[optB88-vdW//rev-vdW-DF2] elementary step SiCH3* + H* → CH4* + Si* on TaSi2(10-12) with Si termination (remark: not checked against measurements): reaction energy for separately adsorbed reactants and products = 0.30 eV
[RPBE on r²SCAN geometries] Rh in Fm-3m, No. 225, F interstitial at the (111) coherent twin boundary (remark: not checked against measurements): segregation energy for the most stable site in the planar fault, with negative values meaning binding = -0.021 eV